Simulation summary

SnGeHf$_{2}$O$_{6}$, 2D form / PBE0@PBE (remark: doubtful) / electron affinity 1.9 eV
MgO (space group Fm-3m), (110) surface, 9.0 Å film / PBE / electron affinity 2.7 eV [measured: MgO (Fm-3m): electron affinity 0.85 eV]
monoclinic MgZn$_{4}$SSe$_{4}$ (space group Cm), substitutional Te impurity at the Se site (site 3 of 4), 1 out of 12 / SevenNet-0 (machine-learned potential) / substitution energy 0.9 eV
LaNi2SnSi (space group I4mm), (100) surface, 4.3 Å film / r2SCAN / density of states within about 0.2 eV of the Fermi level 0.609 states/eV per atom
FeGa2S4 (space group P-3m1) / r2SCAN / net magnetic moment 0.6 μB per atom
orthorhombic GaAl$_{2}$P$_{2}$As (space group Imm2) / PBE / calculated band gap 1.4 eV
MoSTe (space group Cm), neutral S vacancy (site 2 of 3), 27-atom cell / PBE0@PBE / calculated widest gap near the Fermi level 1.408 eV / calculated gap between filled and empty levels 1.408 eV
monoclinic GeSi$_{3}$O$_{8}$ (space group C2), neutral F in an interstitial position, periodic cell with 24 atoms / PBEsol+U / calculated widest gap near the Fermi level 4.491 eV / calculated gap between filled and empty levels 0.182 eV